DFT results

| formula | symmetry | functional | formation energy [eV per atom] |
|---|---|---|---|
| HfCl2F2 | I4/mmm | DFT (r2SCAN) | -3.02 |
| AcSBr | R-3m | r²SCAN+rVV10 | -2.47 |
| Ca2(O2)Cl2 | C2/m | optB86b-vdW | -2.34 |
| rubidium lithium vanadium oxide Rb2LiVO4 | Cmc2_1 | DFT (r2SCAN) | -2.44 |
| intermetallic La7Pd3 | P6_3mc | DFT (r2SCAN) | -0.53 |
| intermetallic Cs2Li5Pt10 | Amm2 | DFT (r2SCAN) | -0.53 |
| radium barium hydride RaBaH4 | Pmc2_1 | rev-vdW-DF2 | -0.53 |
| intermetallic RhZnGa | Pnma | DFT (r2SCAN) | -0.51 |